First-principles data

Q: What does rev-vdW-DF2 give for the band of the O-H stretch of hydrogen-bonded OH bonded to Si (the highest in wavenumber of 3 such; one mode per cell) at the reacting site after the step O-H* + SiMe2(NMe2)2 → O-SiMe(NMe2)2* + CH4 on amorphous SiO2 with 4.1 OH/nm² (cell area 1.5 nm²) (remark: one small patch, and a learned potential made the glass; the product may have lower forms)?
A: The mean internuclear distance r of the bonds taking part in the stretch is 0.995 Å.

Q: What does LAK on r2SCAN geometries give for an O atom (bonded to 2 Ga and 1 Zn; 2.50 Å from the defect) at interstitial H (charge -1; as H on metal; nearest metals Ga at 1.5 Å, Ga at 2.5 Å, Ga at 2.6 Å, Zn at 3.2 Å and Ga at 3.4 Å) in low-density amorphous structure of InGaZnO4 at 5.53 grams per cubic centimetre (remark: such values missed their lab check; a learned potential made the glass; usually not the lowest form at this charge; includes a lasting rearrangement of the glass)?
A: The ¹⁷O C_Q is 5.28 MHz.

Q: What does r2SCAN + a Boltzmann size-effect model give for Pd5Ca (P6/mmm, No. 191) ((10-10) single crystal, transport along [0001], fully diffuse surface scattering (p = 0)) (remark: not checked against measurements; its bulk resistivity comes from a calculation that missed its lab check)?
A: The 295 K resistivity of a 5 nm-thick film is 21.0 μΩ·cm, the 295 K resistivity of a 10 nm-thick film is 18.7 μΩ·cm and the 295 K resistivity of a 20 nm-thick film is 17.4 μΩ·cm.

Task: estimate the optB88-vdW//rev-vdW-DF2 result for the reaction Co(iPr-dad)2(g) + 2 SiHCl3(g) → CoSi(s) + SiCl4(g) + 4 CH3CHCH2(g) + 4 HCN(g) + 2 H2(g) + 2 HCl(g) (iPr-dad: 1,4-diisopropyl-1,4-diazabutadiene) (remark: this method missed its lab check, putting depositions too far uphill).
Answer: electronic contribution to the reaction energy 8.55 eV, Gibbs free energy of reaction at 200 °C and 1 bar partial pressure of each gas -0.11 eV, Gibbs free energy of reaction at 300 °C and 1 bar partial pressure of each gas -1.69 eV and Gibbs free energy of reaction at 400 °C and 1 bar partial pressure of each gas -3.26 eV

Q: What does RPBE ΔSCF on r2SCAN+rVV10 geometries give for a Mo atom (in F5Mo; bonded to 5 F, and to Al of the surface) of the adsorbed product of the step MoF6 → MoF5* + F* on adsorbate-free Al(111) (coverage 0.91 × 10¹⁴ cm⁻²) (remark: its lab check passed, but had no case like this; its calibration, in a metal, may not carry over; the product may have lower forms; about the mean of a spin-split line; less sure for a transition metal in a compound)?
A: The Mo 3d5/2 core-level binding energy (CLBE, Fermi-level reference, aligned to one measured peak) is 228.89 eV.

Task: estimate the ωB97M-V//ωB97X-D3(BJ) result for gaseous GaH(PH3) (name: hydrido(phosphine)gallium) (remark: not checked against measurements).
Answer: IE_v 7.80 eV, adiabatic ionisation energy 7.37 eV, VEA 0.00 eV, AEA 0.08 eV and vertical detachment energy (VDE) of the anion 0.21 eV

Task: estimate the RPBE result for a regular Si-O bond near the interface of SiO2 on the polar faces of 4H-SiC (0.1 Å into the amorphous SiO2 from interface 1, the Si face, (0001), of 4H-SiC against SiO2, total charge 0, reaction: Si-O + H2 → Si-H + H-O) (remark: one path at one site in one model; the reactants have a lower arrangement; not checked against measurements).
Answer: forward activation energy 1.11 eV and ΔE = E_final − E_initial 0.36 eV

Task: estimate the r2SCAN on r2SCAN+rVV10 geometries result for a surface Si atom (bonded to 3 C, and to O of the adsorbate; level with the adsorbate-free surface's top heavy atom) beside reacted N2O (split into N2 (with no bond to the surface) and OH (with H from the slab, on Si)) on H-terminated 4H-SiC(0001) (one H per surface Si) (coverage 1.02 × 10¹⁴ cm⁻²) (remark: other products may be lower).
Answer: Bader charge on Si in the ground state 2.89 e and Q_Bader of Si (final state, incl. core-hole charge) 2.17 e

Task: estimate the r2SCAN+rVV10 result for a top Zn atom (originally bonded to 3 O) carrying 2 Cl and 2 NH3 (the surface has 2 H on its O atoms) on wurtzite-type ZnO(10-10), clean surface (1.34 nm² surface cell) (remark: a state may be metastable).
Answer: Zn Bader charge 1.24 e, summed ligand Bader charge -1.13 e, outward displacement Δz of the zinc atom 2.29 Å, shortest surface bond of the Zn atom 1.95 Å and number of bonds anchoring the zinc atom to the surface that remain 1

Task: estimate the optB88-vdW//rev-vdW-DF2 result for the (10-12) niobium disilicide surface (P6_422, No. 181) (outer planes as cut: Si2/Si/NbSi/Nb at depths of 0.0/0.5/0.9/1.3 Å) (remark: not checked against measurements).
Answer: surface energy (at mid-range chemical potentials) 1.94 J m⁻²

Task: estimate the r2SCAN-D4//ωB97X-D3(BJ) result for the gas-phase silylation Pt(CH3)2(CO)2 + SiH4 → Pt(SiH3)(CH3)(CO)2 + CH4 (remark: not checked against measurements).
Answer: enthalpy of the singlet transition state for step 2 of 2 relative to the separated reactants at 298 K 85.8 kJ mol⁻¹

Task: estimate the rev-vdW-DF2//r2SCAN+rVV10 result for the reaction N-H* + BCl3 → N-BCl2* + HCl (first ligand exchange) on Si(100)-2×1 slab with one NH2 on every dimer atom on one side of the row and one H on every dimer atom on the other (1.18 nm² supercell) (remark: r2SCAN+rVV10 missed its lab check on barriers).
Answer: transition-state energy above the adsorbed reactants 0.31 eV, transition state energy ETS referenced to the non-interacting reactants -1.17 eV, reverse barrier (from an intermediate) 0.37 eV and overall energy barrier including desorption (largest rise from any state to a subsequent one) 0.90 eV